crystal, symmetry, system, method, result, expt.
ordered In0.25Sc0.75N, Pm, at the lattice parameters of InGa3N4, GGA-PBEsol, conduction-band effective mass 0.46 m_e, -
Cd3ZnS3Se, R3m, -, GGA-PBEsol, formation enthalpy -0.65 eV per atom, -
ordered Sb2Se1.5Te1.5, Pm, [100] axis strained uniaxially by -2%, PBE+D3(BJ), unit cell dimension a 11.43 Å; unit-cell edge length b 4.122 Å; cell parameter along the c axis 12.37 Å; crystallographic density D_x 6.308 g cm⁻³; average distance from each atom to its closest neighbor 2.779 Å; shortest center-to-vertex distance in the Sb coordination polyhedron 2.637 Å, -
YScN2 (yttrium scandium nitride), P4/mmm, [110] axis strained uniaxially by +2%, HSE, calculated minimum direct band gap 0.938 eV, -
Ga2TeSe, -, "sheet, +2% uniaxial strain in its plane, at right angles to a shortest lattice vector", r²SCAN, lowest ω_opt(Γ) (< 0 if imaginary) 45.35 cm-1, -
C1 N2 Nb3, R32, -, MACE-MPA-0 (machine-learned potential), volume 11.2 Å³ per atom, -
Pb2HfSnO6, P4mm, -, GGA-PBEsol, directional harmonic mean hole mass ⟨1/m_h*⟩⁻¹ 0.925 m_e, -
cubic Y2O3, Ia-3, -1% equibiaxial strain in (001), GGA-PBEsol, calculated bandgap 4.16 eV, unstrained Y2O3 (Ia-3): band gap = 5.6 eV (approximate value)